Computed values

Fd-3m Si_(1−x)B_x with x = 1.85% (9.2×10²⁰ substitutional B atoms per cm³), periodically repeated neutral dopants, lattice constants fixed at the undoped r2SCAN values, no SOC; LAK on r2SCAN geometries (remark: not checked against measurements); rms hole–impurity matrix element times supercell volume at momentum transfer 0.67 Å⁻¹, 0.38 eV from the band edge 12 eV Å³
bulk GaAs (F-43m) in which 3.7% of the gallium sites are occupied by beryllium (impurity density 8.1×10²⁰ cm⁻³), periodically repeated neutral dopants, lattice constants fixed at the undoped r2SCAN values, no SOC; r2SCAN (remark: not checked against measurements); rms hole–impurity matrix element times supercell volume at momentum transfer 0.64 Å⁻¹, 0.34 eV from the band edge 12 eV Å³
Si3Ge:Al (P-4m2, [Al] = 7.5×10²⁰ cm⁻³, 2.08% of Si sites), ordered alloy, periodic array of neutral dopants, site beside 2 Si and 2 Ge, at the undoped r2SCAN lattice, site symmetry mm2, no spin-orbit coupling; r2SCAN (remark: not checked against measurements; another form is close in energy, and other methods may prefer it); rms hole–impurity matrix element times supercell volume at momentum transfer 0.57 Å⁻¹, 0.32 eV from the band edge 80 eV Å³
bulk SiGe (F-43m) in which 0.926% of the germanium sites are occupied by aluminum (impurity density 2.2×10²⁰ cm⁻³), chemically ordered alloy, periodic neutral impurities, r2SCAN lattice of the undoped host, spin-orbit coupling neglected; LAK on r2SCAN geometries (remark: not checked against measurements); rms hole–impurity matrix element times supercell volume at momentum transfer 0.38 Å⁻¹, 0.14 eV from the band edge 92 eV Å³
2H-MoS2 (space group P63/mmc) with P replacing 1% of the S atoms (3.7×10²⁰ cm⁻³), layered crystal in bulk form, neutral dopant superlattice, r2SCAN+rVV10 cell parameters of the undoped host, SOC excluded; r2SCAN on r2SCAN+rVV10 geometries (remark: not checked against measurements); rms hole–impurity matrix element times supercell volume at momentum transfer 0.46 Å⁻¹, 0.31 eV from the band edge 130 eV Å³
2H-MoS2 (P63/mmc) with P on 2.08% of the S sites (7.7×10²⁰ cm⁻³), bulk layered crystal, periodic array of neutral dopants, at the undoped r2SCAN+rVV10 lattice, no spin-orbit coupling; LAK on r2SCAN+rVV10 geometries (remark: not checked against measurements); rms hole–impurity matrix element times supercell volume at momentum transfer 0.66 Å⁻¹, 0.62 eV from the band edge 99 eV Å³
heavily germanium-doped GaAs (F-43m, 1.4×10²¹ dopant atoms/cm³ on 6.25% of the arsenic sites), periodically repeated neutral dopants, lattice constants fixed at the undoped r2SCAN values, no SOC; TASK on r2SCAN geometries (remark: not checked against measurements); rms hole–impurity matrix element times supercell volume at momentum transfer 0.78 Å⁻¹, 0.29 eV from the band edge 120 eV Å³
2H-WSe2 (space group P63/mmc) with As replacing 1.56% of the Se atoms (5.0×10²⁰ cm⁻³), layered crystal in bulk form, neutral dopant superlattice, r2SCAN+rVV10 cell parameters of the undoped host, SOC excluded; r2SCAN on r2SCAN+rVV10 geometries (remark: not checked against measurements); rms hole–impurity matrix element times supercell volume at momentum transfer 0.95 Å⁻¹, 0.27 eV from the band edge 8 eV Å³
SiGe (F-43m) with In on 3.12% of the Si sites (7.3×10²⁰ cm⁻³), ordered alloy, periodic array of neutral dopants, at the undoped r2SCAN lattice, no spin-orbit coupling; TASK on r2SCAN geometries (remark: not checked against measurements); rms hole–impurity matrix element times supercell volume at momentum transfer 0.57 Å⁻¹, 0.34 eV from the band edge 120 eV Å³
4H-SiC:Al (P63mc, 1.56% of Si sites, [Al] = 7.6×10²⁰ cm⁻³), periodically repeated neutral dopants, h site coordinated by 4 C, r2SCAN lattice constants of the pristine host, site symmetry 3m, no SOC; r2SCAN (remark: not checked against measurements; another form is close in energy, and other methods may prefer it); rms hole–impurity matrix element times supercell volume at momentum transfer 0.59 Å⁻¹, 0.14 eV from the band edge 77 eV Å³
heavily carbon-doped InP (F-43m, 1.2×10²¹ dopant atoms/cm³ on 6.25% of the phosphorus sites), periodic doping, neutral charge state, lattice vectors held at pristine r2SCAN+rVV10 values, SOC off; r2SCAN (remark: not checked against measurements); rms hole–impurity matrix element times supercell volume at momentum transfer 0.76 Å⁻¹, 0.25 eV from the band edge 12 eV Å³
SiGe (F-43m) with Tl on 6.25% of the Ge sites (1.5×10²¹ cm⁻³), ordered alloy, periodic array of neutral dopants, at the undoped r2SCAN lattice, no spin-orbit coupling; r2SCAN (remark: not checked against measurements); rms hole–impurity matrix element times supercell volume at momentum transfer 0.80 Å⁻¹, 0.36 eV from the band edge 150 eV Å³